Calculated properties

Formula  System  Functional  Remark  ¹¹⁵In Fermi contact hyperfine coupling [MHz]  A_min(¹¹⁵In) (hyperfine principal value of smallest magnitude) [MHz]  Principal ¹¹⁵In hyperfine coupling constant of intermediate magnitude [MHz]  ¹¹⁵In HFCC (largest-magnitude principal component) [MHz]
a-InGaZnO4 (low density, 5.53 g/cc)  In atom (neighbours O at 2.05, 2.10, 2.15 and 2.20 Å; H at 2.01 Å; nearest metal Zn at 2.97 Å; 2.01 Å from the defect) at an O vacancy holding one H (charge 0; as H on metal; the missing O was bonded to 1 In and 2 Zn; nearest metals Zn at 1.5 Å, Zn at 2.2 Å, In at 2.3 Å, Ga at 3.0 Å and Zn at 3.4 Å)  r²SCAN  not checked against measurements; a learned potential made the glass; it may ionize in a larger cell; this method's Ga and In couplings were 30 to 70% too small in two measured radicals; the isotropic part lacks core polarization; this form is never the stable one in HSE06  609  579  583  664